[TASK] WMo5N6 in #155, V_Mo^{0} center (site 1 of 3), supercell of 48 atoms: N(E) within ~0.4 eV of EF = 0.466 states/eV per atom
[mBEEF] 2H-NbTe2, Te_Nb^{0} center, supercell of 24 atoms: N(E) within ~0.4 eV of EF = 0.587 states/eV per atom
[DFT-HSE06] Mg2ScZn in #216, Sc_Mg^{0} center (next to 4 Mg and 4 Zn), supercell of 32 atoms: N(E) within ~0.4 eV of EF = 0.381 states/eV per atom
[DFT-PBEsol] RuAl5 in #140, Al_i^{0} center, supercell of 24 atoms: N(E) within ~0.4 eV of EF = 0.408 states/eV per atom
[DFT-PBEsol] Ta2NbIn2S6 in #5, Ta_In^{0} center, supercell of 33 atoms: N(E) within ~0.4 eV of EF = 0.374 states/eV per atom
[DFT-r2SCAN] HfZr3Co4Ni4Zn4 in #215: N(E) within ~0.4 eV of EF = 0.696 states/eV per atom, mixing energy relative to ZrCoNiZn and HfCoNiZn in the F-43m structure = 0.288 meV per atom
[DFT (LDA)] Ti4SiN2 in #63: N(E) within ~0.4 eV of EF = 0.494 states/eV per atom
[DFT-r2SCAN] Ta3TiC2Sn2 in P3m1, neutral N interstitial, 32-atom cell: N(E) within ~0.4 eV of EF = 0.444 states/eV per atom
[DFT (LDA)] CsCl-type RuSi in #221: N(E) within ~0.4 eV of EF = 0.151 states/eV per atom
[r2SCAN+rVV10] TaNb3Ni16Al4 in #215: N(E) within ~0.4 eV of EF = 0.821 states/eV per atom
[DFT-HSE06] CoNiAs in #62, As_Co^{0} center, supercell of 24 atoms: N(E) within ~0.4 eV of EF = 0.370 states/eV per atom
[rVV10] ZrPt2S3Se3 in P3m1, As substituting for Se (site 2 of 3), 1 in 12: N(E) within ~0.4 eV of EF = 0.183 states/eV per atom
[DFT-PBEsol] ScCu3Ga2 in #194: N(E) within ~0.4 eV of EF = 0.382 states/eV per atom
[r2SCAN+SOC] TiSn2TaS8, neutral S vacancy (next to 1 Sn and 2 Ta) in a sheet, 36-atom cell: N(E) within ~0.4 eV of EF = 0.272 states/eV per atom
[r2SCAN+SOC] WPd12Sn3 in #123, V_Pd^{0} center (site 5 of 5), supercell of 32 atoms: N(E) within ~0.4 eV of EF = 0.497 states/eV per atom
[DFT-PBEsol] FeCoNi4S8 in #119, Co_Ni^{0} center, supercell of 28 atoms: N(E) within ~0.4 eV of EF = 0.515 states/eV per atom
[DFT-HSE06] In2SnGeTe4 in P2/m, neutral Ge vacancy, 32-atom cell: N(E) within ~0.4 eV of EF = 0.331 states/eV per atom
[rMS-RPBEl] Hf3S3Se2Te in #156, Cl_Te center, 1 of 4 replaced: N(E) within ~0.4 eV of EF = 0.232 states/eV per atom
[HISS] TiPt2Al in #123, (001) biaxial strain, ε∥ = -1%: N(E) within ~0.4 eV of EF = 0.356 states/eV per atom
[DFT-PBEsol] SrAg2GaGe in #107, V_Ag^{0} center, supercell of 25 atoms: N(E) within ~0.4 eV of EF = 0.442 states/eV per atom
[DFT-HSE06] BaSrAu4 in #191: N(E) within ~0.4 eV of EF = 0.288 states/eV per atom
[r2SCAN+SOC] Sc3RuAl3Sn2 in P-62m: N(E) within ~0.4 eV of EF = 0.286 states/eV per atom
[DFT (LDA)] CaCo3V4O12 in Im-3, Cl substituting for O, 1 in 24: N(E) within ~0.4 eV of EF = 0.938 states/eV per atom
[DFT-r2SCAN] Fe6CoPd3Ni2 in #99, Cu_Pd center (site 3 of 3), 16.7% Cu doping: N(E) within ~0.4 eV of EF = 0.660 states/eV per atom, spin polarization P close to the Fermi level = -60.71 %, total spin magnetic moment of the cell = 44.65 μB, largest local spin magnetic moment μ_spin = 3.185 μB